First-principles data

When a Ga vacancy near the SiO2/Al0.25Ga0.75N interface, polar faces (0.8 Å into the Al0.25Ga0.75N from interface 1, the metal face, (0001), of Al0.25Ga0.75N against SiO2, at a site bonded to 3 N + 1 O) is calculated with HSE06 (remark: one site in one model; includes a wider rearrangement of the stack; this method missed its lab check), the vertical level above valence band of Al0.25Ga0.75N (charge +2 to +1) is 3.44 eV, the relaxation energy after the vertical transition (charge +2 to +1) is 1.47 eV, the vertical level above valence band of Al0.25Ga0.75N (charge +1 to +2) is 0.62 eV, the relaxation energy after the vertical transition (charge +1 to +2) is 1.36 eV and the mass-weighted displacement ΔQ between the charge states (+2/+1) is 3.3 amu^½ Å.